According to r²SCAN+rVV10, the reaction O-AlCl2* + H2O2 → O-AlCl(OOH)* + HCl (co-reactant's ligand exchange; following O-H* + AlCl3 → O-AlCl2* + HCl; the grafted Al is bonded to one O and one OH of the surface) on SiO2(101) (α-cristobalite, 4.9 single silanols/nm²) (A_cell = 1.63 nm²) has an E_HOMO − E_vac of the slab before the reaction step of -8.35 eV, a vacuum-referenced LUMO level of the slab prior to the reaction of -1.95 eV and a Δμ⊥ per cell (TS minus unreacted surface, positive toward vacuum) of 0.32 e Å.
According to r²SCAN+rVV10, the etch step (*Ge)(*GeF)(*Si)SiF → the surface without it + SiF2(g) (SiF2 leaving, with its neighbour's F; once the site has reacted with 1 F2) on bare Si0.5Ge0.5(100) with buckled dimers (p(2×2)) (A_cell = 1.22 nm²) (remark: for the first to leave a perfect terrace; its k-points omit Γ, so the gap may be too wide; one random arrangement of the alloy) has a vacuum-aligned highest occupied level of the product slab, free of gaseous products of -4.99 eV and a vacuum-aligned lowest unoccupied level of the product slab, free of gaseous products of -4.51 eV.
At the r²SCAN+rVV10 level, the etch step (*N)Si(OH)3 + H2O(g) → *NH + Si(OH)4(g) (H2O breaking the last Si-N back bond, with a neighbouring group of the surface as the proton's relay; once the site has reacted with 2 H2O) on amorphous Si3N4 functionalized with NH2 (4.3/nm²) and NH (4.3/nm²) (surface Si with pre-reaction bonds to O of 1.63, 1.64 and 1.64 Å and to N of 1.71 Å, of which the 1.71 Å one breaks, lateral cell area 1.16 nm²) (remark: its edge-sharing tetrahedra may be unusually reactive; one patch of a glass that a learned potential made; one site of one small amorphous model; the surface is metastable, as it has a lower form) shows a vacuum-aligned highest occupied level of the product slab, free of gaseous products of -4.41 eV, a vacuum-aligned lowest unoccupied level of the product slab, free of gaseous products of -0.75 eV and a post-reaction outward dipole of the simulation cell minus that of the pre-reaction surface (any gas-phase product excluded) of 0.41 e Å.
At the r²SCAN+rVV10 level, the etch step *AsH2 + *AsH → *As + AsH3(g) (AsH3 forming from AsH2 and a neighbouring AsH; once the site has reacted with 3 HCl) on bare (110)-oriented In0.5Ga0.5As substrate (A_cell = 1.46 nm²) (remark: its k-points omit Γ, so the gap may be too wide; the alloy is an ordered stand-in; the initial surface may have a lower form) shows an E_HOMO − E_vac of the slab before reaction of -5.87 eV and an E_LUMO − E_vac of the slab before reaction of -4.53 eV.
According to r²SCAN+rVV10, the reaction O-H* + SiH3(NiPr2) → O-SiH3* + HNiPr2 (first ligand exchange) on (001) surface of monoclinic ZrO2, hydroxylated with 7.5 bridging OH per nm² (A_cell = 1.07 nm²) has an E_HOMO − E_vac of the slab before the reaction step of -7.09 eV and a vacuum-referenced LUMO level of the slab prior to the reaction of -2.70 eV.
According to r²SCAN+rVV10, the reaction N-AlMeCl* + NH2 → N-AlMe(NH2)* + Cl (ligand's substitution by a radical; following N-H* + AlMe2Cl → N-AlMeCl* + CH4; the grafted Al is bonded to one N and one NH2 of the surface) on AlN(10-10) slab whose top Al atoms each carry one NH2 and whose top N atoms each carry one H (A_cell = 0.93 nm²) has a vacuum-aligned highest occupied eigenvalue of the slab in the final state without any gas-phase product of -5.33 eV, a lowest unoccupied energy level of the product slab with respect to vacuum, without any gaseous by-product of -1.18 eV and a post-step minus pre-step surface dipole moment per cell (outward positive, any released gas excluded) of 0.22 e Å.
At the r²SCAN+rVV10 level, the etch step *Al + *OH + HBr(g) → *Al-Br + H2O(g) (HBr turning OH into H2O) on hydroxylated α-Al2O3(0001) with 5.1 μ1-OH and 5.1 μ-OH per nm² (A_cell = 1.37 nm²) (remark: other bonds change too) shows a vacuum-aligned highest occupied level of the product slab, free of gaseous products of -6.79 eV, a vacuum-aligned lowest unoccupied level of the product slab, free of gaseous products of -1.83 eV and a post-reaction outward dipole of the simulation cell minus that of the pre-reaction surface (any gas-phase product excluded) of 0.35 e Å.
According to r²SCAN+rVV10, the etch step ClF3(g) → ClF (near the surface, with no covalent bond to it) + F (held as an anion, near the surface but with no covalent bond to it) + F (on the site's own Si), with the surface's Si-Si parted (the first reaction of ClF3 near the Si-Si dimer bond of (*Si)2(*SiCl)SiCl) on chlorine-passivated Si(100)-2×1 surface with one chlorine atom on each dimer atom (A_cell = 1.18 nm²) (remark: its k-points omit Γ, so the gap may be too wide) has an E_HOMO − E_vac of the slab before reaction of -6.21 eV and an E_LUMO − E_vac of the slab before reaction of -4.71 eV.
According to r²SCAN+rVV10, the etch step *La + *OH + HF(g) → *La-F + H2O(g) (HF turning OH into H2O; once the site has reacted with 1 HF) on hexagonal La2O3, clean (0001) surface (A_cell = 1.20 nm²) has an E_HOMO − E_vac of the slab before reaction of -5.61 eV, an E_LUMO − E_vac of the slab before reaction of -1.33 eV, a vacuum-aligned highest occupied level of the product slab, free of gaseous products of -5.73 eV and a vacuum-aligned lowest unoccupied level of the product slab, free of gaseous products of -1.43 eV.
At the r²SCAN+rVV10 level, the etch step *Zn + *OH + HBr(g) → *Zn-Br + H2O(g) (HBr turning OH into H2O; once the site has reacted with 1 HBr) on pristine wurtzite ZnO(10-10) (A_cell = 1.34 nm²) shows an E_HOMO − E_vac of the slab before reaction of -6.03 eV, an E_LUMO − E_vac of the slab before reaction of -4.77 eV, a vacuum-aligned highest occupied level of the product slab, free of gaseous products of -6.18 eV and a vacuum-aligned lowest unoccupied level of the product slab, free of gaseous products of -4.91 eV.
According to r²SCAN+rVV10, the reaction OH* + N2H4 → NHNH2* + H2O (surface group's replacement) on hydroxylated bixbyite Y2O3(111) bearing 3.1 bridging OH groups per nm² (A_cell = 1.94 nm²) has an E_HOMO − E_vac of the slab before the reaction step of -5.14 eV, a vacuum-referenced LUMO level of the slab prior to the reaction of -1.28 eV, a vacuum-aligned highest occupied eigenvalue of the slab in the final state without any gas-phase product of -4.99 eV and a lowest unoccupied energy level of the product slab with respect to vacuum, without any gaseous by-product of -1.17 eV.
At the r²SCAN+rVV10 level, the etch step *AsH + HF(g) → F (on 1 Ga) + *AsH-H (HF splitting its H-F bond; once the site has reacted with 1 HF) on bare (110)-oriented GaAs substrate (A_cell = 1.35 nm²) (remark: its k-points omit Γ, so the gap may be too wide) shows an E_HOMO − E_vac of the slab before reaction of -5.75 eV and an E_LUMO − E_vac of the slab before reaction of -4.04 eV.
At the r²SCAN+rVV10 level, the etch step (*Ge)GeH3 → *GeH + GeH2(g) (GeH2 leaving) on hydrogen-terminated germanium (111) with one Ge-H bond per top-layer atom (A_cell = 1.25 nm²) (remark: its k-points omit Γ, so the gap may be too wide) shows an E_HOMO − E_vac of the slab before reaction of -4.68 eV, an E_LUMO − E_vac of the slab before reaction of -3.19 eV, a vacuum-aligned highest occupied level of the product slab, free of gaseous products of -4.69 eV and a vacuum-aligned lowest unoccupied level of the product slab, free of gaseous products of -3.20 eV.
At the r²SCAN+rVV10 level, the reaction ZrCl4 → ZrCl3* + Cl* (dissociative adsorption) on clean anatase-TiO2(101) (A_cell = 1.16 nm²) shows an E_HOMO − E_vac of the slab before the reaction step of -7.85 eV, a vacuum-referenced LUMO level of the slab prior to the reaction of -4.97 eV and a Δμ⊥ per cell (TS minus unreacted surface, positive toward vacuum) of -0.29 e Å.
According to r²SCAN+rVV10, the etch step (*NH)(*O)SiF2 + HF(g) → (*NH)SiF3 + *OH (HF breaking the Si-O back bond, with a neighbouring group of the surface as the proton's relay; once the site has reacted with 1 HF) on non-crystalline Si2N2O with functional groups at areal densities of 1.7 nm⁻² (NH2), 3.4 nm⁻² (OH) and 3.4 nm⁻² (NH) (the Si atom with initial neighbours F 1.58 Å, F 1.60 Å, O 1.62 Å, N 1.68 Å, cleaving its 1.62 Å bond, 1.18 nm² slab cell) (remark: one patch of a glass that a learned potential made; one site of one small amorphous model; the surface is metastable, as it has a lower form) has an E_HOMO − E_vac of the slab before reaction of -5.50 eV and an E_LUMO − E_vac of the slab before reaction of -1.10 eV.
According to r²SCAN+rVV10, the etch step (*C)3Si• + HCl(g) → (*C)3SiCl + H(g) (the dangling bond taking Cl from HCl) on 4H-SiC(0001) with a monolayer of H (one on each outermost Si atom) (A_cell = 0.98 nm²) (remark: on the hexagonally stacked one of this polytype's two terraces) has an E_HOMO − E_vac of the slab before reaction of -5.37 eV, an E_LUMO − E_vac of the slab before reaction of -3.63 eV and a Δμ⊥ per cell (initial surface → TS, outward positive) of -0.06 e Å.
According to r²SCAN+rVV10, the reaction H2 → H* + H* (dissociative adsorption) on monolayer MoS2, with one top S in 16 missing (1.40 nm² cell) (remark: its k-points omit Γ, so the gap may be too wide) has an E_HOMO − E_vac of the slab before the reaction step of -6.07 eV and a vacuum-referenced LUMO level of the slab prior to the reaction of -4.85 eV.
At the r²SCAN+rVV10 level, the reaction O-H* + Sn(iPr)(NMe2)3 → O-Sn(iPr)(NMe2)2* + HNMe2 (first ligand exchange) on amorphous InGaZnO4 with a surface OH density of 6.9 nm⁻² (A_cell = 1.16 nm²) (remark: one patch of a glass that a learned potential made) shows an E_HOMO − E_vac of the slab before the reaction step of -5.87 eV, a vacuum-referenced LUMO level of the slab prior to the reaction of -4.00 eV, a Δμ⊥ per cell (TS minus unreacted surface, positive toward vacuum) of 0.45 e Å and a Hirshfeld charge on the reacting O atom in the transition state of -0.33 e.
According to r²SCAN+rVV10, the reaction F* + H* → HF(g) (recombinative desorption) at two neighbouring top atoms (C-F and C-H) on otherwise H-covered diamond(111) (0.88 nm² cell) (remark: its k-points omit Γ, so the gap may be too wide) has an E_HOMO − E_vac of the slab before the reaction step of -4.31 eV and a vacuum-referenced LUMO level of the slab prior to the reaction of -0.90 eV.
At the r²SCAN+rVV10 level, the etch step *Ga + *OH + HBr(g) → *Ga-Br + H2O(g) (HBr turning OH into H2O; once the site has reacted with 1 HBr) on bare β-Ga2O3(010) (1.37 nm² cell) (remark: the surface is metastable, as it has a lower form) shows an E_HOMO − E_vac of the slab before reaction of -6.55 eV, an E_LUMO − E_vac of the slab before reaction of -4.70 eV and a Δμ⊥ per cell (initial surface → TS, outward positive) of -0.06 e Å.